{"compound": "hexagonal AlNb2HfC2", "space_group": "P63/mmc", "method": "r2SCAN meta-GGA", "interband ε2 (3 eV)": 20, "interband ε2 (5 eV)": 12}
{"compound": "monoclinic CoZrP", "space_group": "P21/m", "method": "r2SCAN meta-GGA", "interband ε2 (3 eV)": 17, "interband ε2 (5 eV)": 11}
{"compound": "tetragonal SnTaRu2", "space_group": "I4/mmm", "method": "r2SCAN meta-GGA", "interband ε2 (3 eV)": 34, "interband ε2 (5 eV)": 12}
{"compound": "hexagonal SnNb4C2Sb", "space_group": "P-6m2", "method": "r2SCAN meta-GGA", "interband ε2 (3 eV)": 14, "interband ε2 (5 eV)": 13}
{"compound": "tetragonal Al2PdIrSr", "space_group": "P4/nmm", "method": "r2SCAN meta-GGA", "interband ε2 (0.5 eV)": 83, "interband ε2 (0.75 eV)": 44, "interband ε2 (1 eV)": 34, "interband ε2 (1.25 eV)": 25, "interband ε2 (1.5 eV)": 22, "interband ε2 (2 eV)": 14}
{"compound": "KCr2O4", "space_group": "P2/m", "method": "r²SCAN+U", "interband ε2 (0.5 eV)": 5.7, "interband ε2 (0.75 eV)": 2.0, "interband ε2 (1 eV)": 1.4, "interband ε2 (1.25 eV)": 1.0, "interband ε2 (1.5 eV)": 0.83, "interband ε2 (2 eV)": 0.60}
{"compound": "K2Ag2Au", "space_group": "Immm", "method": "r2SCAN meta-GGA", "interband ε2 (0.5 eV)": 14, "interband ε2 (0.75 eV)": 5.2, "interband ε2 (1 eV)": 4.0, "interband ε2 (1.25 eV)": 18, "interband ε2 (1.5 eV)": 20, "interband ε2 (2 eV)": 6.2}
{"compound": "orthorhombic AlIr2Y2", "space_group": "Immm", "method": "r2SCAN meta-GGA", "interband ε2 (3 eV)": 16, "interband ε2 (5 eV)": 7.1}
{"compound": "tetragonal In2Mg6Ca", "space_group": "P4/mmm", "method": "r2SCAN meta-GGA", "interband ε2 (0.5 eV)": 75, "interband ε2 (0.75 eV)": 67, "interband ε2 (1 eV)": 52, "interband ε2 (1.25 eV)": 37, "interband ε2 (1.5 eV)": 35, "interband ε2 (2 eV)": 18}
{"compound": "tetragonal Al3Ni2Fe", "space_group": "P4/mmm", "method": "r2SCAN meta-GGA", "interband ε2 (3 eV)": 7.8, "interband ε2 (5 eV)": 9.0}
{"compound": "AgSn4Se5", "space_group": "I4/m", "method": "r²SCAN+rVV10", "interband ε2 (0.5 eV)": 23, "interband ε2 (0.75 eV)": 10, "interband ε2 (1 eV)": 3.6, "interband ε2 (1.25 eV)": 3.8, "interband ε2 (1.5 eV)": 12, "interband ε2 (2 eV)": 39}
{"compound": "orthorhombic CoVNb", "space_group": "Imma", "method": "r2SCAN meta-GGA", "interband ε2 (3 eV)": 22, "interband ε2 (5 eV)": 13}
{"compound": "orthorhombic TaTiB3", "space_group": "Cmcm", "method": "r2SCAN meta-GGA", "interband ε2 (0.5 eV)": 50, "interband ε2 (0.75 eV)": 40, "interband ε2 (1 eV)": 34, "interband ε2 (1.25 eV)": 32, "interband ε2 (1.5 eV)": 28, "interband ε2 (2 eV)": 20}
{"compound": "Sr2NiPd4Ga3", "space_group": "P-4m2", "method": "r2SCAN meta-GGA", "interband ε2 (3 eV)": 8.1, "interband ε2 (5 eV)": 4.1}
{"compound": "orthorhombic W3Ti3B4", "space_group": "Amm2", "method": "r2SCAN meta-GGA", "interband ε2 (0.5 eV)": 51, "interband ε2 (0.75 eV)": 27, "interband ε2 (1 eV)": 27, "interband ε2 (1.25 eV)": 31, "interband ε2 (1.5 eV)": 27, "interband ε2 (2 eV)": 25}
{"compound": "hexagonal Ti4SiAsN2", "space_group": "P-6m2", "method": "r2SCAN meta-GGA", "interband ε2 (3 eV)": 13, "interband ε2 (5 eV)": 9.1}
{"compound": "tetragonal PtRu3V2", "space_group": "I41/amd", "method": "r2SCAN meta-GGA", "interband ε2 (0.5 eV)": 127, "interband ε2 (0.75 eV)": 91, "interband ε2 (1 eV)": 66, "interband ε2 (1.25 eV)": 66, "interband ε2 (1.5 eV)": 54, "interband ε2 (2 eV)": 41}
{"compound": "Sc3AsS2", "space_group": "P-3m1", "method": "r2SCAN meta-GGA", "interband ε2 (0.5 eV)": 23, "interband ε2 (0.75 eV)": 6.0, "interband ε2 (1 eV)": 2.9, "interband ε2 (1.25 eV)": 1.9, "interband ε2 (1.5 eV)": 1.8, "interband ε2 (2 eV)": 3.5}
{"compound": "rhombohedral GaZnPdSr", "space_group": "R3m", "method": "r2SCAN meta-GGA", "interband ε2 (0.5 eV)": 29, "interband ε2 (0.75 eV)": 34, "interband ε2 (1 eV)": 48, "interband ε2 (1.25 eV)": 22, "interband ε2 (1.5 eV)": 14, "interband ε2 (2 eV)": 7.4}
{"compound": "tetragonal Fe4ZrP2", "space_group": "P42/mnm", "method": "r2SCAN meta-GGA", "interband ε2 (0.5 eV)": 75, "interband ε2 (0.75 eV)": 45, "interband ε2 (1 eV)": 38, "interband ε2 (1.25 eV)": 29, "interband ε2 (1.5 eV)": 24, "interband ε2 (2 eV)": 18}
{"compound": "tetragonal ordered Ta0.5Nb0.5Mn", "space_group": "P4/mmm", "method": "r2SCAN meta-GGA", "interband ε2 (0.5 eV)": 2.8, "interband ε2 (0.75 eV)": 2.0, "interband ε2 (1 eV)": 9.2, "interband ε2 (1.25 eV)": 22, "interband ε2 (1.5 eV)": 31, "interband ε2 (2 eV)": 40}
{"compound": "rhombohedral Au4MgSc2Y", "space_group": "R-3m", "method": "r2SCAN meta-GGA", "interband ε2 (3 eV)": 8.4, "interband ε2 (5 eV)": 8.9}
{"compound": "tetragonal AuRh2Pu", "space_group": "P4/mmm", "method": "r2SCAN meta-GGA", "interband ε2 (0.5 eV)": 27, "interband ε2 (0.75 eV)": 18, "interband ε2 (1 eV)": 13, "interband ε2 (1.25 eV)": 11, "interband ε2 (1.5 eV)": 15, "interband ε2 (2 eV)": 18}
{"compound": "tetragonal Sn6Rh4Zr", "space_group": "I-42m", "method": "r2SCAN meta-GGA", "interband ε2 (0.5 eV)": 48, "interband ε2 (0.75 eV)": 29, "interband ε2 (1 eV)": 19, "interband ε2 (1.25 eV)": 16, "interband ε2 (1.5 eV)": 15, "interband ε2 (2 eV)": 18}
{"compound": "orthorhombic SnRh8Sb2", "space_group": "Immm", "method": "r2SCAN meta-GGA", "interband ε2 (3 eV)": 14, "interband ε2 (5 eV)": 6.8}
{"compound": "monoclinic MgLa3C4", "space_group": "C2/m", "method": "r2SCAN meta-GGA", "interband ε2 (0.5 eV)": 47, "interband ε2 (0.75 eV)": 35, "interband ε2 (1 eV)": 21, "interband ε2 (1.25 eV)": 13, "interband ε2 (1.5 eV)": 11, "interband ε2 (2 eV)": 12}
{"compound": "tetragonal Au4Cu2Y", "space_group": "I4/mmm", "method": "r2SCAN meta-GGA", "interband ε2 (3 eV)": 8.3, "interband ε2 (5 eV)": 6.6}
{"compound": "Ti3IrAl2C", "space_group": "Fd-3m", "method": "r2SCAN meta-GGA", "interband ε2 (3 eV)": 13, "interband ε2 (5 eV)": 9.5}
{"compound": "monoclinic AlZn3Y3", "space_group": "C2/m", "method": "r2SCAN meta-GGA", "interband ε2 (3 eV)": 8.2, "interband ε2 (5 eV)": 7.3}
{"compound": "orthorhombic PtRhRuTa", "space_group": "Pmmm", "method": "r2SCAN meta-GGA", "interband ε2 (0.5 eV)": 29, "interband ε2 (0.75 eV)": 28, "interband ε2 (1 eV)": 32, "interband ε2 (1.25 eV)": 32, "interband ε2 (1.5 eV)": 27, "interband ε2 (2 eV)": 45}
{"compound": "monoclinic In9Zn3Sr", "space_group": "C2/m", "method": "r2SCAN meta-GGA", "interband ε2 (3 eV)": 7.1, "interband ε2 (5 eV)": 1.5}
{"compound": "cubic InV4Nb", "space_group": "F-43m", "method": "r2SCAN meta-GGA", "interband ε2 (0.5 eV)": 143, "interband ε2 (0.75 eV)": 74, "interband ε2 (1 eV)": 46, "interband ε2 (1.25 eV)": 43, "interband ε2 (1.5 eV)": 34, "interband ε2 (2 eV)": 25}